First-principles data

We ran MACE-MPA-0 (machine-learned potential) on In4Bi in P-3m1 and found that its elastic modulus C44 is 3.29 GPa, its νH is 0.444, its speed of sound (longitudinal, polycrystalline) is 2.191 km s⁻¹, its polycrystalline transverse sound velocity is 0.697 km s⁻¹ and its Debye temperature ΘD from the average sound velocity is 77.05 K.